{"formula": "Cu", "sg": "Fm-3m", "case": "adsorbed atomic N on the (111) surface, unreconstructed, with the B step (close-packed, with a triangular microfacet), on the vicinal (332) surface with terraces 11.7 Å wide, one N per 7.6 Å of step, with N in the terrace's middle, in an fcc hollow, bonded to 3 Cu of the terrace", "xc": "GGA-PBEsol", "remark": "converged only to about 0.04 eV", "work function minus that of the bare surface [eV]": 0.24}